Compound, Symmetry, Case, Method, Remark, Result
Ga2SeTe, "R3m, no. 160", -0.5% (0001) biaxial strain, MACE-MPA-0+D3(BJ) (machine-learned potential), -, volume per atom 26.8 A^3/atom
Na2ZnS2, Ibam, -, MACE-MPA-0 (machine-learned potential), -, volume per atom 21.6 A^3/atom
CdO2Sn, "P4mm, no. 99", -, PBE+D3(BJ), -, mh* (harmonic average over directions) 0.731 m0
CMo2NSi2, "Cmmm, no. 65", -, DFT-PBEsol, -, volume per atom 11.5 A^3/atom
HfZrSnS6, -, "sheet, -1.2% biaxial strain in its plane", DFT-PBEsol, -, ionization potential (IP) 6.55 eV
Br2Cu2Te, "Pmmm, no. 47", -, HSEsol, -, theoretical energy gap 0.00 eV
Ba2O9SrTi3, "P4mm, no. 99", -, PW91, -, ΔHf -3.32 eV per atom
BSb, "P63/mmc, no. 194", -, DFT (LDA), -, volume per atom 22.2 A^3/atom
AlGaN2, "P3m1, no. 156", "+3% biaxial strain in (0001), no Poisson relaxation", GW (G0W0 from PBEsol), -, theoretical energy gap 3.33 eV
BiNiO3, "R3c, no. 161", -, DFT-PBEsol, -, volume per atom 11.1 A^3/atom
CGePbSn, "P3m1, no. 156", -, AM05, -, volume per atom 22.3 A^3/atom
Al5N6Sc, "R3, no. 146", +3% (11-20) biaxial strain, DFT (LDA), -, out-of-plane strain normal to (11-20) -2.393 %
CuGaSTe, R3m, -, DFT-PBEsol, without LO-TO splitting, top zone-centre optical mode 377 cm⁻¹
B2NP, "Pmm2, no. 25", -, GFN1-xTB (tight binding), doubtful, CBM effective mass 0.57 m0
AgCoY2, "P4/mmm, no. 123", -, DFT-PBEsol, doubtful, D(E) averaged from about 0.2 eV below to about 0.2 eV above EF 0.786 states/eV per atom
wurtzite GaP, "P63mc, no. 186", +1% (0001) biaxial strain, DFT-PBE, -, strain energy per atom 2.169 meV per atom; mean in-plane stress σ∥ (positive = tensile) 1.794 GPa
InLaPt4, "F-43m, no. 216", -, rev-vdW-DF2, -, D(E) averaged from about 0.2 eV below to about 0.2 eV above EF 0.464 states/eV per atom
InGa2AlO6, Cm, -, DFT-PBE, -, theoretical smallest direct gap 2.492 eV
SnGeO4, P-3m1, +2% biaxial strain in the (0001) plane, rVV10, doubtful, length of lattice vector c 8.842 Å
AlInO3, "C2/m, no. 12", -, SevenNet-0 (machine-learned potential), -, minimum optical phonon frequency ω_min at the Γ point (imaginary modes negative) -78.25 cm⁻¹
As6Nb5Ta, "P-6m2, no. 187", -, PET-OMAD-S (machine-learned potential), -, volume per atom 17.1 A^3/atom
TiAlO3, R-3, -, SevenNet-0 (machine-learned potential), -, ΔHf -2.94 eV per atom
AuCuIn8Mn2, "P422, no. 89", -1% axial strain in the [110] direction, DFT-PBE, -, D(E) averaged from about 0.4 eV below to about 0.4 eV above EF 0.532 states/eV per atom; spin polarization near the Fermi level 1.66 %; highest spin magnetic moment among all atomic sites 3.352 μB; strain energy per atom 0.465 meV per atom; uniaxial stress (tension positive) -0.681 GPa
HfSiO4, I41/amd, -, DFT-PBEsol, doubtful, CBM effective mass 2.99 m0